Q: What does r²SCAN+rVV10 give for AuTa₂F₁₂ in No. 2?
A: The mean on site force constant (Au) is 230 N/m, the mean on site force constant (Ta) is 737 N/m and the mean on site force constant (F) is 164 N/m.

Q: What does r²SCAN+U give for GaTiF6 in P-1?
A: The mean on site force constant (Ga) is 359 N/m, the mean on site force constant (Ti) is 355 N/m and the mean on site force constant (F) is 135 N/m.

Q: What does r²SCAN+U give for Ni(VO)2(PO4)2 in P21/c?
A: The mean on site force constant (Ni) is 205 N/m, the mean on site force constant (V) is 494 N/m, the mean on site force constant (P) is 981 N/m and the mean on site force constant (O) is 339 N/m.

Task: estimate the r²SCAN+rVV10 result for AgInSeS in No. 24.
Answer: mean on site force constant (Ag) 48 N/m, mean on site force constant (In) 148 N/m, mean on site force constant (Se) 123 N/m and mean on site force constant (S) 129 N/m